Simulation summary

half-Heusler TiRhSb was studied in r2SCAN+rVV10, where its ΔE<sub>f</sub> equals -0.94 eV atom⁻¹.
Within DFT (PBE), rock-salt thorium monosulfide is found to have a ΔE<sub>f</sub> of -1.86 eV atom⁻¹. Measurements on ThS (Fm-3m) find a formation enthalpy of -399.6 kJ/mol (cubic, 298 K).
rock-salt sodium fluoride was studied in DFT (r2SCAN), where its ΔE<sub>f</sub> equals -2.95 eV atom⁻¹. As measured, NaF (Fm-3m) has a formation enthalpy of -136.3 kcal/mol (NaCl structure, 298 K).
MgZnCl4 [I-4] was studied in DFT (r2SCAN), where its ΔE<sub>f</sub> equals -1.72 eV atom⁻¹.
tetragonal ThURhPt<sub>3</sub> [P-4m2] was studied in DFT (r2SCAN), where its ΔE<sub>f</sub> equals -1.06 eV atom⁻¹.
Within DFT (PBE), ThCr2Si2-type SrCo<sub>2</sub>Si<sub>2</sub> is found to have a ΔE<sub>f</sub> of -0.53 eV atom⁻¹.
Within DFT (r2SCAN), tetragonal Ir3ZnB2 (iridium zinc boride) [P4_2/mmc] is found to have a ΔE<sub>f</sub> of -0.29 eV atom⁻¹.
tetragonal NaAlSi [P4/nmm] was studied in r2SCAN+rVV10, where its ΔE<sub>f</sub> equals -0.14 eV atom⁻¹.
tetragonal CsReRuP<sub>2</sub> [I-4m2] was studied in DFT (PBE), where its ΔE<sub>f</sub> equals -0.39 eV atom⁻¹.
Within r2SCAN+rVV10, ScPd2Hg [Fm-3m] is found to have a ΔE<sub>f</sub> of -0.70 eV atom⁻¹.
Within DFT (r2SCAN), ThCr2Si2-type CeIr<sub>2</sub>Si<sub>2</sub> is found to have a ΔE<sub>f</sub> of -1.13 eV atom⁻¹.
Within r2SCAN+rVV10, rhombohedral InSn<sub>2</sub>Te<sub>4</sub> [R-3m] is found to have a ΔE<sub>f</sub> of -0.32 eV atom⁻¹.